First-principles data

With EAM (force field), we obtain for Fe7PdPt4 (P-1) a bulk modulus of 190 GPa.

With PET-OMAD-S (machine-learned potential), we obtain for ZnAg2GeTe4 (I-42m) a bulk modulus of 47 GPa.

Calculations on La4RuAg3 (Pmm2) with SevenNet-l3i5 (machine-learned potential) yield a bulk modulus of 53 GPa.

With DFT-PBEsol, we obtain for CuAgNi4 (Amm2) a bulk modulus of 186 GPa.

With DFT-r2SCAN, we obtain for AlNi2Pd (P4/mmm) a bulk modulus of 193 GPa.

With DFT-HSE06, we obtain for SnGaLaCa (Amm2) a bulk modulus of 50 GPa.

Calculations on SnSi6CGe6 (Cm) with PET-OMAD-S (machine-learned potential) yield a bulk modulus of 79 GPa.

With DFT-r2SCAN, we obtain for Rh2TaB4 (Immm) a bulk modulus of 315 GPa.

With DFT-PBEsol, we obtain for FeNa2H4 (I4/mmm) (remark: doubtful) a bulk modulus of 39 GPa.

Calculations on TeAsBr (P2_1/m) with rev-vdW-DF2 yield a bulk modulus of 24 GPa.

Calculations on PbCdP2 (P-4m2) with SevenNet-l3i5 (machine-learned potential) yield a bulk modulus of 49 GPa.

Calculations on L12 Ni3Ge with DFT-PBEsol yield a bulk modulus of 217 GPa.

Calculations on Sn2GaFe5 (I4/mmm) with DFT (LDA) (remark: doubtful: it relaxed to a cell whose proportions differ from the given one's by over 8%) yield a bulk modulus of 213 GPa.

Calculations on L12 Pt3Hf (Pm-3m) with DFT-r2SCAN yield a bulk modulus of 251 GPa.

Calculations on AlGa4BP4Sb2 (Cm) with SevenNet-l3i5 (machine-learned potential) yield a bulk modulus of 61 GPa.

With PET-MAD-S 1.6 (machine-learned potential), we obtain for lead monotelluride (P6_3/mmc) (relaxed from the NiAs structure type) a bulk modulus of 39 GPa. When PbTe (Fm-3m) is measured, the bulk modulus is 41.1 GPa (303 K).

Calculations on Mo2CdCaO8 (I-4) with SevenNet-l3i5 (machine-learned potential) yield a bulk modulus of 80 GPa.

Calculations on Nb4W2CoCu (R-3m) with DFT-r2SCAN yield a bulk modulus of 205 GPa.

With DFT-HSE06, we obtain for AgScS2 (P3m1) a bulk modulus of 71 GPa.

With DFT-HSE06, we obtain for HgPtVLi (F-43m) (with the lattice vectors of LiVPtZn) a bulk modulus of 261 GPa.

With SevenNet-0 (machine-learned potential), we obtain for Ga6S2OSe6 (Imm2) a bulk modulus of 25 GPa.

With MACE-MPA-0 (machine-learned potential), we obtain for CoPd2Ni4 (R3m) a bulk modulus of 195 GPa.

With rev-vdW-DF2, we obtain for rock-salt cadmium monoxide (with the lattice vectors of CaO) a bulk modulus of 110 GPa. Experimentally, unstrained CdO (Fm-3m) has a bulk modulus of 140 GPa.

With DFT-HSE06, we obtain for ordered CaZnGe0.5Sn0.5 (P-6m2) a bulk modulus of 48 GPa.

Calculations on Ti5Ru3 (Im-3m) with DFT-r2SCAN yield a bulk modulus of 190 GPa.

Calculations on In3Te2S2 (C2/m) with MACE-MPA-0 (machine-learned potential) yield a bulk modulus of 33 GPa.

With rev-vdW-DF2, we obtain for In2S2Se (R-3m) a bulk modulus of 39 GPa.

With PET-MAD-S 1.6 (machine-learned potential), we obtain for PbCsH (P2_1/m) (with the lattice vectors of CsSnH) a bulk modulus of 13 GPa.

With DFT-r2SCAN, we obtain for TaCr7 (I4/mmm) (at 6 GPa) a bulk modulus of 284 GPa.

With PET-MAD-S 1.6+D3(BJ) (machine-learned potential), we obtain for ordered BiTeI0.5Cl0.5 (P3m1) a bulk modulus of 22 GPa.

Calculations on Sn2Ga3PdCa3 (P-62m) with PET-MAD-S 1.6 (machine-learned potential) yield a bulk modulus of 56 GPa.

Calculations on CuZn7 (Fmmm) with MACE-MPA-0 (machine-learned potential) yield a bulk modulus of 71 GPa.